Simulation summary

compound, space group, functional, average voltage for full Li extraction (PBEsol+U+V) [V]
V₃LiO₆, P1, PBEsol+U+V (each end's U and V by linear response), 4.27